First-principles data

| compound | space group | method | remark | mixing enthalpy with respect to Fm-3m KI and Fm-3m KF [meV atom⁻¹] |
|---|---|---|---|---|
| FIK2 | P4/mmm, no. 123 | PET-OMAD-S (machine-learned potential) | doubtful: the cell and its end members may not have kept one structure | 253.6 |